According to rVV10, an ultrathin sheet of Ti2SiAsTe2 (#115) (thickness 1 layer) has a ΔH_f of -0.47 eV per atom.